DFT results

[PET-OMat-S+D3(BJ) (machine-learned potential)] zircon-type ZrSiO4, (110) in-plane biaxial strain of +1%: direction-averaged lattice contribution to the thermal conductivity at 300 K = 17.88 W/mK, κL perpendicular to c at 300 K = 16.61 W/mK, lattice thermal conductivity in the c direction at 300 K = 20.42 W/mK, average κL at 300 K (isotopically pure) = 18.21 W/mK; vs measured: unstrained ZrSiO4 (zircon, I41/amd): thermal conductivity = 6 W/(m K), thermal conductivity = 0.0401 W/(cm K) (single crystal, in the basal plane, 318.7 K, natural crystal with some impurity), thermal conductivity = 4.05 W/(m K) (single crystal, along c, 311 K, natural mineral, high vacuum apparatus)